First-principles data

- Nb3Mo5 (Amm2): PET-OMat-S (machine-learned potential) incompressibility 221 GPa
- HfNb5N6 (P-6m2): GGA-PBEsol incompressibility 330 GPa
- Ta2W2Mo (C2/m): EAM (force field) incompressibility 248 GPa
- TaNbCu3Ti3 (P4mm): GGA-PBEsol incompressibility 154 GPa
- YTiB4 (P6/mmm): HSE12 incompressibility 218 GPa
- Ta3Co2In3 (P-62m): MACE-MPA-0 (machine-learned potential) incompressibility 160 GPa
- Nb2W4Mo3 (P-3m1): PET-OMAD-S (machine-learned potential) incompressibility 251 GPa
- ordered Sn0.25Si0.25Ge0.5 (P-4m2): PET-OMAD-S (machine-learned potential) incompressibility 60 GPa
- ordered Ba0.5Ca0.5F (R-3m): SOGGA incompressibility 41 GPa
- potassium tin tribromide (KSnBr3) (R3c): PET-OMat-S (machine-learned potential) incompressibility 5 GPa
- W4Cu (I4/mmm): GGA-PBEsol incompressibility 285 GPa
- ordered Hf0.25Ti0.75N (Pmmm): GGA-PBEsol incompressibility 288 GPa
- TaNb5N6 (P-62m): PET-OMat-S (machine-learned potential) incompressibility 328 GPa
- Cs2MnCl5Br (I4mm): MACE-MPA-0 (machine-learned potential) incompressibility 6 GPa
- LaCu2Ga (R-3m): GGA-PBEsol incompressibility 82 GPa
- La2Cu2In (Immm): r²SCAN incompressibility 62 GPa
- ordered Zn0.5Cd0.5N6 (P1): GGA-PBEsol incompressibility 15 GPa
- Hg3S2Te (Imm2): GGA-PBEsol incompressibility 53 GPa
- ordered Mg0.5Hg0.5ThN2 (Pmm2): HSE incompressibility 100 GPa
- Ta2MnRu (Fm-3m): HSE12 incompressibility 272 GPa
- Zr3Ga (P63/mmc): GGA-PBEsol incompressibility 109 GPa
- Nb3TiC4 (Cmmm): GGA-PBEsol incompressibility 308 GPa
- KLiCu2Br4 (I222): GGA-PBEsol incompressibility 12 GPa
- ordered Mg0.25Zn0.75Se (P-43m): HISS+SOC incompressibility 63 GPa
- Hf3ZrN (Pm-3m): vdW-DF3-opt1 incompressibility 155 GPa
- ScBiSb2Se2Te4 (Pm): SevenNet-0+D3(BJ) (machine-learned potential) incompressibility 36 GPa
- ordered HfAs0.5P0.5 (R3m): MACE-MPA-0 (machine-learned potential) incompressibility 131 GPa
- Zr5Te (C2/m): GGA-PBEsol incompressibility 102 GPa
- Ti3NbN2 (Imm2): PET-OMat-S (machine-learned potential) incompressibility 178 GPa
- hcp Sr (P63/mmc): PET-OMAD-S (machine-learned potential) incompressibility 12 GPa; vs expt.: Sr (fcc, Fm-3m): bulk modulus = 11.6 GPa
- AgPbTeF (P4/nmm): GGA-PBEsol incompressibility 59 GPa
- Mg4IrCuGe2 (P-6m2): GGA-PBEsol incompressibility 87 GPa